First-principles data

formula & space group & system & theory & result \\
\hline
hexagonal TaWN2 & P-6m2 & - & DFT (PBEsol) & V/N 10.4 Å³ per atom \\
cubic Ba2ZnTeO6 & Fm-3m & - & r2SCAN meta-GGA & hole effective mass (harmonic mean over directions) 1.256 m_0 \\
monoclinic GeSiN2O & Cm & biaxial ε_∥ = -2.4%, (100) plane & DFT (PBE) & unit-cell edge length a 5.753 Å; lattice parameter b 8.979 Å; c 4.929 Å; ρ 3.776 g/cm³; ⟨d_NN⟩ 1.720 Å; distance from germanium to the furthest atom in its first coordination sphere 1.845 Å \\
orthorhombic VTaSi4 & Amm2 & - & DFT (PBEsol) & V/N 13.9 Å³ per atom \\